Simulation summary

Formula & Symmetry & System & Method & Remark & E_form(ε_biax = +2%) − E_form(ε_biax = 0), (001) plane, q = +1, EF = EV [meV] \\
\hline
4H-SiC & P63mc & B on C's site next to interstitial F, in its lowest form at each charge & HSE06 & a charge isn't stable at this strain; not checked against measurements & -315 \\